DFT results

According to HSE06 ΔSCF on r²SCAN+rVV10 geometries, a surface Hf atom (bonded to 3 O and 4 F, and to N of the adsorbate; 2.2 Å below the adsorbate-free surface's top heavy atom) beside intact adsorbed benzotriazole on fluorinated m-HfO2(-111) at a coverage of 18.3 F atoms nm⁻² (surface coverage 0.76 nm⁻²) (remark: its lab check passed, but had no case like this; the surface is metastable, as it has a lower form; its calibration, in a metal, may not carry over; a bond of the surface opens; less sure for a transition metal in a compound) has a Hf 4f7/2 BE (vs. E_vac of the adsorbate-free surface, one-point calibration to experiment) of 24.64 eV.